First-principles data

Formula  Space group  System  Functional  Result  lab value
MgSc4Ag intermetallic  -  (101) slab, thickness ≈ 13 Å, Zr substituted for the outermost Sc  vdW-DF-C09  electronic density of states near the Fermi level (within about 0.2 eV) 1.449 states/eV per atom  -
magnesium titanium oxide (MgTi4O8)  F-43m  (001) slab, slab thickness = 8.4 Å  PBEsol+DMFT  largest long-lived d-shell local moment in the paramagnetic state 0.355 μB; maximum equal-time d-shell moment 1.335 μB; quasi-particle mass in units of the bare band mass 1.527  -
yttrium scandium telluride (YScTe3)  P21/m  (010) slab, slab thickness = 4.2 Å  HSE06  theoretical energy gap 2.07 eV  -
LaRu2GeP  I4mm  neutral interstitial lanthanum, supercell of 25 atoms  r²SCAN-L  electronic density of states near the Fermi level (within about 0.4 eV) 0.418 states/eV per atom  -
WSnS2Se2  -  atomically thin sheet  r²SCAN  a 3.395 Å; b-axis lattice constant 6.511 Å; thickness between the outermost atoms 3.216 Å  -
theta-Al2O3  C2/m  arsenic atom occupying an oxygen lattice site (site 1 of 3), substitution level 1/36  HSE06  theoretical maximum gap around the Fermi energy 2.610 eV; theoretical E_LUMO − E_HOMO 1.498 eV; total magnetization of the cell 1 μB; largest local magnetic moment (spin contribution) 0.343 μB  undoped Al2O3 (θ, C2/m): band gap 7.4 eV
Sr3MgIn intermetallic  Cmcm  -  HISS  theoretical energy gap 0.00 eV  -
iron gallium tin germanide (Fe4GaSn2Ge)  I4mm  -  MACE-MPA-0 (machine-learned potential)  highest Γ-point phonon frequency of the simulation cell 215.9 cm⁻¹; ΔE_mix vs. P4/mmm Fe4Ga3Ge and P4/mmm Fe4Sn3Ge 11.51 meV atom⁻¹  -